compound	space group	system	method	remark	mean Fermi velocity [10⁵ m/s]
cubic ordered Ba0.75Ca0.25	Fm-3m	keeping the Ba3Sr lattice	HSE06	doubtful	2.641
tetragonal Nb2Ag	I4/mmm	-	LAK	doubtful	5.243
trigonal MgScZr	P3m1	-	revTPSS	doubtful	1.986
In2AgZn	P4mm	-	WC	doubtful	10.71